LDA on r2SCAN+rVV10 geometries run on Ti-site Mg dopant–oxygen vacancy complex at the 180° (100) domain wall in tetragonal PbTiO3, a and b fixed to the SrTiO3 lattice, charge state 0, defect pair at (0.5, 0.5, 0.5) and (0.5, 0, 0.5) in the nonpolar parent cell, wall area 65 Å² per pair, wall kept planar during motion (remark: not checked against measurements; may not be converged with the cell's length) finished: energy barrier for the domain wall to step through the defect in the easier direction = 0.149 eV, energy barrier for the domain wall to step through the defect in the harder direction = 0.150 eV, overall migration barrier of the domain wall past the defect in the easier direction = 0.866 eV, E_a for domain-wall motion past the defect (overall, hard direction) = 0.867 eV, domain-wall motion barrier without the defect, for the same wall area = 0.360 eV
PBEsol on r2SCAN+rVV10 geometries run on substitutional Gd on the Hf site with a paired O vacancy at the 180° domain boundary on the (010) plane in polar Pca2₁ HfO2, sign change of the tetragonal order parameter at a locally Pbca wall, polar sheets in register, charge +1 defect at (x, y, z) = (0, 0, 0) and (0.25, -0.25, 0.25) of the nonpolar parent cell, 3-fold O site, one such defect every 53 Å² of wall, O crosses the metal plane during wall migration (remark: not checked against measurements; uncorrected for its images' field, which can attract the wall) finished: energy barrier for the domain wall to step through the defect in the easier direction = 0.866 eV, energy barrier for the domain wall to step through the defect in the harder direction = 0.988 eV, overall migration barrier of the domain wall past the defect in the easier direction = 0.947 eV, E_a for domain-wall motion past the defect (overall, hard direction) = 0.988 eV
PBEsol on r2SCAN+rVV10 geometries run on oxygen vacancy point defect sitting on the 180° wall between ferroelectric domains, wall plane (100), in the tetragonal phase of BaTiO3, under SrTiO3 epitaxial constraint on a and b, charge state +2, defect at (0.5, 0, 0.5) in paraelectric-cell coordinates, wall area per defect 65 Å², wall advancing as a flat plane (remark: not checked against measurements; uncorrected for its images' field, which can attract the wall) finished: energy barrier for the domain wall to step through the defect in the easier direction = 0.310 eV, energy barrier for the domain wall to step through the defect in the harder direction = 0.310 eV, overall migration barrier of the domain wall past the defect in the easier direction = 0.312 eV, E_a for domain-wall motion past the defect (overall, hard direction) = 0.313 eV
r2SCAN+rVV10 run on wurtzite AlN with H replacing N at the 180° domain wall on (11-20), armchair inversion domain wall, charge state q = +2, areal defect density 1/(107 Å²), flat-wall motion (remark: not checked against measurements; uncorrected for its images' field, which can attract the wall) finished: energy barrier for the domain wall to step through the defect in the easier direction = 1.727 eV, energy barrier for the domain wall to step through the defect in the harder direction = 1.727 eV, overall migration barrier of the domain wall past the defect in the easier direction = 2.443 eV, E_a for domain-wall motion past the defect (overall, hard direction) = 2.443 eV
LDA on r2SCAN+rVV10 geometries run on proton bound to O at the 180° domain wall on (11-20) in R3c LiNbO3, Y wall, defect charge +1 e, site (0.875, 0.25, 0.625) of the paraelectric rhombohedral parent cell, A_wall = 82 Å² per defect (remark: not checked against measurements; uncorrected for its images' field, which can attract the wall) finished: energy barrier for the domain wall to step through the defect in the easier direction = 0.022 eV, energy barrier for the domain wall to step through the defect in the harder direction = 0.112 eV, overall migration barrier of the domain wall past the defect in the easier direction = 0.613 eV, E_a for domain-wall motion past the defect (overall, hard direction) = 0.669 eV
r2SCAN+rVV10 run on C on the Hf sublattice at the 180° domain boundary on (010) in polar orthorhombic Hf0.5Zr0.5O2 (Pca2_1, No. 29), opposite sign of tetragonal distortion in the two domains, no polar-layer offset, local Pbca structure, cations layered along [001], defect of charge 0 at fractional coordinates (0, 0, 0) of the paraelectric parent, wall area 53 Å² per defect, oxygen crosses the cation plane as the wall moves (remark: not checked against measurements) finished: energy barrier for the domain wall to step through the defect in the easier direction = 2.699 eV, energy barrier for the domain wall to step through the defect in the harder direction = 2.718 eV, overall migration barrier of the domain wall past the defect in the easier direction = 2.763 eV, E_a for domain-wall motion past the defect (overall, hard direction) = 2.768 eV, domain-wall motion barrier without the defect, for the same wall area = 0.743 eV
r2SCAN on r2SCAN+rVV10 geometries run on N on the O sublattice at the 180° domain boundary on (010) in polar orthorhombic Hf0.5Zr0.5O2 (Pca2_1, No. 29), with the tetragonal pattern reversed and the polar layers in register, which is locally Pbca, cations ordered in planes that alternate along c, at +1% biaxial strain across the polar axis, charge -1, defect at (0.25, 0.25, 0.25) of the non-polar parent's cell, 4-fold O site, one defect per 53 Å² of wall, wall moving with oxygen crossing the cation plane (remark: not checked against measurements; uncorrected for its images' field, which can attract the wall) finished: energy barrier for the domain wall to step through the defect in the easier direction = 0.825 eV, energy barrier for the domain wall to step through the defect in the harder direction = 0.848 eV, overall migration barrier of the domain wall past the defect in the easier direction = 0.894 eV, E_a for domain-wall motion past the defect (overall, hard direction) = 0.924 eV
HSE06 on r2SCAN+rVV10 geometries run on La on the Hf sublattice at the 180° domain boundary on (100) in polar orthorhombic Hf0.5Zr0.5O2 (Pca2_1, No. 29), tetragonal distortion pattern retained, polar layers in registry, cations ordered in alternating (001) planes, q = -1, defect at fractional coordinates (0, 0, 0) of the nonpolar parent, 51 Å² of wall per defect, wall migration without O atoms leaving their cation tetrahedra (remark: not checked against measurements; the fixed cell favours places midway through a step; depends on the cell's width; uncorrected for its images' field, which can attract the wall) finished: energy barrier for the domain wall to step through the defect in the easier direction = 0.000 eV, energy barrier for the domain wall to step through the defect in the harder direction = 0.000 eV, overall migration barrier of the domain wall past the defect in the easier direction = 0.386 eV, E_a for domain-wall motion past the defect (overall, hard direction) = 0.395 eV
r2SCAN on r2SCAN+rVV10 geometries run on Ta in place of Hf paired with N in place of O at the 180° domain wall on (010) in polar orthorhombic (Pca21) HfO2, sign change of the tetragonal order parameter at a locally Pbca wall, polar sheets in register, charge 0 defect at (x, y, z) = (0, 0, 0) and (0.25, -0.25, 0.25) of the nonpolar parent cell, 3-fold O site, one such defect every 53 Å² of wall, O crosses the metal plane during wall migration (remark: not checked against measurements) finished: energy barrier for the domain wall to step through the defect in the easier direction = 0.864 eV, energy barrier for the domain wall to step through the defect in the harder direction = 0.972 eV, overall migration barrier of the domain wall past the defect in the easier direction = 0.945 eV, E_a for domain-wall motion past the defect (overall, hard direction) = 0.973 eV, domain-wall motion barrier without the defect, for the same wall area = 0.856 eV
r2SCAN on r2SCAN+rVV10 geometries run on N on the O sublattice at the 180° domain boundary on (010) in polar orthorhombic HfO2 (Pca2_1, No. 29), no sign change of the tetragonal X_2⁻ mode, polar layers in register, net charge -1, defect at fractional position (0.25, 0.25, 0.25) of the nonpolar parent, O site with CN = 4, wall area 53 Å² per defect, wall migration by the shift-inside path (O stays in its cation tetrahedron) (remark: not checked against measurements; uncorrected for its images' field, which can attract the wall) finished: energy barrier for the domain wall to step through the defect in the easier direction = 0.231 eV, energy barrier for the domain wall to step through the defect in the harder direction = 0.451 eV, overall migration barrier of the domain wall past the defect in the easier direction = 0.463 eV, E_a for domain-wall motion past the defect (overall, hard direction) = 0.468 eV
r2SCAN on r2SCAN+rVV10 geometries run on wurtzite GaN with Hf replacing Ga at the 180° domain wall on (10-10), zigzag inversion domain wall IDB*, defect charge +1, one defect in every 99 Å² of wall plane, wall held planar throughout its motion (remark: not checked against measurements; uncorrected for its images' field, which can attract the wall) finished: energy barrier for the domain wall to step through the defect in the easier direction = 2.998 eV, energy barrier for the domain wall to step through the defect in the harder direction = 3.038 eV, overall migration barrier of the domain wall past the defect in the easier direction = 3.499 eV, E_a for domain-wall motion past the defect (overall, hard direction) = 3.540 eV
r2SCAN+rVV10 run on N-site O impurity paired with one Al vacancy at the (11-20) wall between 180° domains in wurtzite AlN, armchair inversion domain wall kept flat as it moves, net defect charge -2, positions (0.333, 0.667, 0) and (0.333, 0.667, -0.5) in the non-polar parent unit cell, 107 Å² of wall per defect pair (remark: not checked against measurements; the defect partly reverses its neighbours; uncorrected for its images' field, which can attract the wall) finished: energy barrier for the domain wall to step through the defect in the easier direction = 0.896 eV, energy barrier for the domain wall to step through the defect in the harder direction = 1.257 eV, overall migration barrier of the domain wall past the defect in the easier direction = 2.311 eV, E_a for domain-wall motion past the defect (overall, hard direction) = 3.181 eV